Crystal	Space group	System	Functional	Remark	Result	expt.
GaMo6Pt	Pm-3	neutral Pt vacancy (VPt), vs. pure elements, 32 atoms/cell	WC	doubtful: it includes the strain energy of another functional's geometry	formation enthalpy 4.27 eV	-
Y6Ni6Al2Ga	Immm	-	r²SCAN	-	density of states within about 0.4 eV of the Fermi energy 0.716 states/eV per atom; mixing energy relative to Y2Ni2Ga and Y2Ni2Al in the Immm structure -0.345 meV per atom	-
bismuth indate (BiInO3)	Pnma	Ge-on-Bi substitution (GeBi), substituted fraction x = 1/8	r²SCAN	-	total spin magnetic moment of the cell 1 μB; largest single-site spin moment (m_max) 0.166 μB	-
Ca3Ir2Rh6Sr	R3m	-	GGA-PBEsol	-	formation energy -0.33 eV atom⁻¹	-
I3Li2Tl	P-4m2	-	DFT-LDA	-	effective mass of electrons 0.41 m₀	-
CHfTi2	Cmmm	neutral Hf vacancy (VHf), vs. pure elements, 36 atoms/cell	GGA-PBEsol	-	formation enthalpy 5.01 eV	-
AlCNb2 MAX phase	P63/mmc	Mo-on-Al substitution (MoAl), substituted fraction x = 1/8	SevenNet-l3i5 (machine-learned potential)	-	ΔE_sub 1.72 eV	-
ZnVO3	P-1	(001) surface, 19.9 Å film	vdW-DF-C09	-	conduction band minimum below the vacuum level 4.17 eV	-
LaRu2Si2Y	P4mm	Zr-on-Y substitution (ZrY), substituted fraction x = 1/4	r²SCAN	doubtful: it includes the strain energy of another functional's geometry	ΔE_sub 0.46 eV	-
CaZn	Cmcm	neutral Zn vacancy, 24-atom cell	r²SCAN	-	largest host-atom relaxation distance 0.126 Å	-
tungsten diarsenide (WAs2)	C2/m	Co-on-W substitution (CoW), substituted fraction x = 1/12	HSE12	-	density of states within about 0.4 eV of the Fermi energy 0.253 states/eV per atom	-
Co6NiPd	P3m1	(11-20) slab, thickness t = 3.8 Å	r2SCAN+rVV10	-	density of states within about 0.2 eV of the Fermi energy 0.830 states/eV per atom; spin polarization near the Fermi level -72.17 %; largest single-site spin moment (m_max) 2.218 μB	-
VPd2Ag	P4/mmm	-	rVV10	doubtful: it includes the strain energy of another functional's geometry	formation energy -0.13 eV atom⁻¹	-
B4Nb3	Immm	(010) slab, thickness t = 8.2 Å	r2SCAN+rVV10	-	vacuum work function 4.49 eV	B4Nb3 (Immm): work function = 3.88 eV (extrapolated to 0 K from linear high-temperature dependence)
TaCo2Ga	Fm-3m	(110) surface, 8.3 Å film	r²SCAN	doubtful	vacuum work function 4.61 eV	-
SrSnS2	Cm	-	HSE	-	calculated bandgap energy 0.83 eV	-
CaGeMg	Pnma	(100) slab, thickness t = 14.8 Å	MS-PBEl	-	IP 2.00 eV	-
Cs2PdH2	Pnnm	-	r2SCAN+SOC	doubtful	effective mass of electrons 0.96 m₀	-
MgRh2Ta	I4/mmm	(100) slab, thickness t = 6.3 Å	GGA-PBEsol	-	vacuum work function 4.45 eV	-
Co2Ni4Zr	I4/mmm	(101) slab, thickness t = 7.3 Å	GGA-PBEsol	-	vacuum work function 4.95 eV	-
AgAl8Pd6PtSr4	I-42m	-	optPBE-vdW	doubtful: it includes the strain energy of another functional's geometry	formation energy -0.76 eV atom⁻¹	-
BaGa2Pt2	I4/mmm	Sr-on-Ba substitution (SrBa), substituted fraction x = 1/5	vdW-DF	doubtful: it includes the strain energy of another functional's geometry	ΔE_sub -0.01 eV	-
Cd3Mg3Se5Te	P3m1	P-on-Se substitution (PSe) (site 5 of 5), substituted fraction x = 1/20	r2SCAN+D4	-	ΔE_sub 3.02 eV	-
Rh2Ta	C2/m	-	HISS	-	V/N 15.0 Å³ per atom	-
Pr2O2Te	I4/mmm	-	r²SCAN	-	largest single-site spin moment (m_max) 1.892 μB	-
CdHg3S2Se2	Cmm2	-	r²SCAN	doubtful	formation energy -0.35 eV atom⁻¹	-
NbIr4Al5	P4/mmm	-	rVV10	-	density of states within about 0.2 eV of the Fermi energy 0.264 states/eV per atom	-
C7Hf4Ta3	C2/m	-	SCAN	-	density of states within about 0.4 eV of the Fermi energy 0.233 states/eV per atom	-
InOSr3	Pm-3m	neutral O vacancy (VO), 40-site supercell	GGA-PBEsol	-	density of states within about 0.4 eV of the Fermi energy 0.705 states/eV per atom	-
K2NaIrH6	Fm-3m	(110) surface, 8.5 Å film	HISS	-	calculated bandgap energy 3.55 eV	-
SrMg2As2	P-3m1	(11-20) surface, 4.4 Å film	DFT-LDA	-	conduction band minimum below the vacuum level 3.22 eV	-
MgSb2Sr2	Cmc21	-	revTPSS	-	harmonic average of the effective mass of holes over crystal directions 0.526 m₀	-